DFT results

YLuVAsO8 (space group I-4m2) by HSE06 hybrid DFT (remark: doubtful: it includes the strain energy of another functional's geometry) => mixing energy relative to Y2VAsO8 and Lu2VAsO8 in the I-4m2 structure 5.064 meV atom⁻¹